According to r2SCAN ΔSCF on r2SCAN+rVV10 geometries, a surface O atom (bonded to H and 2 Al, and to Sn of the adsorbate; donating 2 H bonds to O; 0.1 Å above the adsorbate-free surface's top heavy atom) beside reacted SnF4 (split into F3HOSn (with OH from the slab, on O) and F (on Al)) on hydroxylated α-Al$_{2}$O$_{3}$ (0001) facet with bridge-bonded OH at a surface concentration of 15.3/nm² (at a coverage of 0.73/nm²) (remark: its lab check passed, but had no case like this; other products may be lower) has an O 1s core ionization energy (relative to the vacuum level of the surface with no adsorbate, calibrated using one experimental peak) of 536.97 eV, an oxygen 1s core-electron binding energy shift (ΔCEBE) from the same level in the substrate of 2.73 eV, an O 1s CLS in the initial-state approximation, relative to the substrate peak of 2.48 eV and an O 1s XPS shift due to final-state effects, measured from the substrate's own peak of 0.25 eV.
At the harmonic transition-state theory on r2SCAN+rVV10//rev-vdW-DF2 level, the reaction CNH2* → NH2* + C* on Si-terminated HfSi(210) (axes b < c < a) (remark: the same calculation in rev-vdW-DF2 missed its lab check on barriers; the surface itself rearranges; a lower minimum than the products' lies just after the saddle) shows a lg(k$_{rev}$/s⁻¹) at 300 °C, site-normalised, unit coverages of 3.6.
At the PBE0-D3(BJ)//ωB97X-D3(BJ) level, the electron-induced loss of a singly charged fluorine cation from gas-phase SiFCl$_{2}$I leaving neutral SiCl$_{2}$I and 2 free electrons (remark: not checked against measurements) shows an E$_{th}$ (thermochemical, 0 K) of 23.60 eV.
At the r²SCAN level, an O atom (bonded to 3 In and 1 Zn; 2.85 Å from the defect) at an O vacancy holding one H (charge +1; as H on metal; the missing O was bonded to 2 In and 1 Zn; nearest metals In at 1.9 Å, In at 2.2 Å, Zn at 3.0 Å, Ga at 3.2 Å and In at 3.7 Å) in amorphous In-Ga-Zn oxide (In:Ga:Zn = 3:1:1) (remark: such values missed their lab check; a learned potential made the glass; includes a lasting rearrangement of the glass) shows an electric quadrupole coupling constant C_Q of the O-17 nucleus of 3.03 MHz and an EFG asymmetry parameter η of 0.85.
At the rev-vdW-DF2 level, a supported Cu_5 cluster on a single layer of MoS$_{2}$ (without surface reaction) (remark: the same calculation in r2SCAN+rVV10 missed its lab check) shows an energy of the heaped or upright form less the flat-lying form of 0.00 eV.
According to PBE0-D3(BJ), gaseous Rh(iPr-amd)3 (iPr-amd: N,N'-diisopropylacetamidinato) has a μ of 0.06 D, a HOMO eigenvalue of -4.90 eV, a theoretical HOMO/LUMO gap, ΔE$_{H}$-L of 4.68 eV, a zero-point vibrational energy (ZPVE) of 1933.4 kJ mol⁻¹, a standard absolute molar entropy, 298 K of 945 J/(mol K) and a harmonic IR peak position of the most intense band of 1604 1/cm.
At the r2SCAN (VASP) level, tin replacing carbon at the intrinsic stacking fault on the (111) plane in carbon [Fd-3m] (q = 0) (remark: not checked against measurements) shows a segregation energy at the site closest to the fault plane (negative = bound) of -0.877 eV and a change in fault energy per 1% of sites, estimated for a dilute random solid solution of -30.9 mJ/m².
At the r2SCAN + defect scattering theory level, Zr on W's site in W [Im-3m] (remark: spin-orbit coupling would change it) shows a residual resistivity per atomic percent in the dilute limit of 1.85 μΩ cm per at.%.